Calculated properties

Calculations on the gas-phase dissociation TeCl(NEtMe)⁺ → TeCl⁺ + NEtMe with ωB97M-V//ωB97X-D3(BJ) (remark: not checked against measurements; the ion is at best metastable) yield a fragmentation energy at 0 K of 3.03 eV. With r²SCAN+rVV10, we obtain for In adatom on a free-standing 1T-PtSe₂ monolayer containing a single top-layer Se vacancy (at the site of strongest binding) a z − z_mid, with z_mid the mid-plane of the sheet of 1.71 Å, a Bader partial charge of indium of 0.71 e, a Hirshfeld-partitioned spin magnetization on In of 0.57 μB, a M_tot of 3 μB and a nearest-neighbour In–Pt distance of 2.74 Å. With r²SCAN, we obtain for a Ga atom (bonded to 4 O; 3.98 Å from the defect) at an O vacancy holding one H (charge -1; as H on metal; the missing O was bonded to 2 In and 1 Ga; nearest metals In at 2.0 Å, In at 2.0 Å, In at 3.4 Å, In at 3.4 Å and In at 3.5 Å) in amorphous In-Ga-O with In:Ga = 3:1 (remark: such values missed their lab check; a learned potential made the glass; metals trap two of the electrons, and in HSE06 such forms are almost never as stable as charge +1) a C_Q(⁷¹Ga) of 14.9 MHz and an electric field gradient asymmetry parameter of 0.80. Calculations on a Si dangling bond (backed by two Si and one O) near the interface of Al2O3 on Si(001) (0.6 Å into the Si from interface 1, the upper (001) face of Si against Al2O3, total charge 0, reaction: Si-H + HF → Si-F + H2) with HSE06 + transition-state theory with a kT/h prefactor (remark: one path at one site in one model; not checked against measurements) yield a lg(kf/s⁻¹), ZPE-corrected, at 125 °C of -7.4, a lg(kf/s⁻¹), ZPE-corrected, at 400 °C of 1.1, a common logarithm of the zero-point-corrected back-reaction rate in s⁻¹ at 125 °C of -5.1 and a common logarithm of the zero-point-corrected back-reaction rate in s⁻¹ at 400 °C of 2.5. Calculations on a Ga atom (bonded to 4 O; to 5 O without the defect; 2.28 Å from the defect) at an O vacancy holding one H (charge +1; as H on metal; the missing O was bonded to 3 Ga; nearest metals Ga at 1.8 Å, Ga at 2.0 Å, Ga at 2.3 Å, Ga at 3.1 Å and Ga at 3.2 Å) in Ga₂O₃ in the amorphous phase with r²SCAN (remark: not checked against measurements; a learned potential made the glass; without the cell's charged background, about 0.2 eV higher per unit of positive charge; with the core hole its sign may differ) yield an initial-state Ga 1s core-level binding energy shift relative to the Ga average in the defect-free film of 0.30 eV and an initial-state ΔBE(Ga 1s) vs. the same atom without the defect of 0.09 eV. Calculations on the C–vacancy complex (C_Si–V_N) in β-silicon nitride (lowest formation energy configuration for each q) with r²SCAN (remark: the supercell may bias an open shell's anisotropy; not checked against measurements) yield a P_min (q = 0), lowest principal value of the elastic dipole tensor Pij (P > 0 for expansion) of -24.1 eV, a P2 (q = 0), elastic dipole tensor eigenvalue with P1 ≤ P2 ≤ P3 (positive for expansion) of -22.1 eV and a largest eigenvalue of the defect force-dipole tensor at charge 0 (positive when the defect expands the lattice) of -1.2 eV. With transition-state theory on optB88-vdW//r²SCAN+rVV10, we obtain for the reaction CF3C2H4SH → C3H4F3S* + H* (by C-H scission) on bare Cu(111) (0.88 nm² cell, gas at 10 Pa) (remark: r2SCAN+rVV10 missed its lab check on sticking probabilities; with estimated vibrations) a log10 of the forward rate constant from the adsorbed state (s⁻¹) at 250 °C of -1.2. Calculations on the initial uptake of MoO2Cl2 after the inhibitor (dimethylamino)trimethylsilane (100 Pa; a layer with a one-molecule gap in each cell wherever it stays) on W native oxide (a-WO₃ model, OH coverage 4.1 nm⁻²) versus a-HfO₂ (OH coverage 6.7 nm⁻²) (P_prec = 10 Pa) with transition-state theory on optB88-vdW//r²SCAN+rVV10 (no better than guessing on published processes) (remark: r2SCAN+rVV10 missed its lab check on sticking probabilities; first steps on ideal surfaces, not a film's selectivity; one patch of a glass that a learned potential made; this approach missed its lab check on selectivity; uptake on oxidised W may be too low) yield a log10(rate on oxidised W / rate on HfO₂) at 250 °C of -10.6.